First-principles data

La4OS5(010) slab in #8, 8.6 Å thick layer by PBE+D3(BJ) => ionization potential (IP) 4.35 eV
AlIn2NP2 in #156 by HSE => computed HOMO-LUMO gap 0.154 eV
In3PAsSb in Cm, (010) surface, 6.6 Å film by HSE => computed minimum vertical band gap 1.450 eV
Pt2SSe3 in #10 by PBE+D3(BJ) => volume 19.2 Å³ per atom
GaNb2Rh(110) slab in #47, 4.6 Å thick layer by MACE-MPA-0 (machine-learned potential) => E_surf 1.67 J m⁻²
Al2AsP(100) slab in #31, 3.9 Å thick layer by rSCAN => computed minimum vertical band gap 2.394 eV
Ge2Pt(100) slab in #58, 5.8 Å thick layer by CHGNet 0.3.0 (machine-learned potential) => E_surf 0.86 J m⁻²
As2Pt in #164 by PBE+D3(BJ) => lattice constant a 3.573 Å, lattice parameter c 4.886 Å